{"compound": "non-crystalline SiO2 with 4.1 surface OH groups per square nanometer", "system": "RuO4 adsorbed on a full inhibitor layer of butylphosphonic acid (bound by BuPO3H2 + OH* → PC4H10O3* + H2O; 3.4 per nm²), less one molecule per cell,, 1.45 nm² supercell", "method": "optB88-vdW//r2SCAN+rVV10", "remark": "not checked against measurements; one patch of a glass that a learned potential made; the slab has a lower form", "molecular ΔE_ads (negative for binding) [eV]": -0.78}